Calculated properties

compound	case	method	remark	initial-state O 1s binding-energy shift (relative to its element's mean in the defect-free film) [eV]	initial-state O 1s binding-energy shift (relative to the same atom without the defect) [eV]
amorphous InGaZnO4	O atom (bonded to 3 Ga and 1 Zn; 2.93 Å from the defect) at an O vacancy (charge +2; the missing O was bonded to 1 In, 1 Ga and 2 Zn; nearest metals Ga at 2.0 Å, Zn at 2.1 Å, Zn at 2.2 Å, In at 2.4 Å and Ga at 3.5 Å)	r2SCAN	not checked against measurements; a learned potential made the glass; without the cell's charged background, about 0.2 eV higher per unit of positive charge; with the core hole its sign may differ	0.33	0.10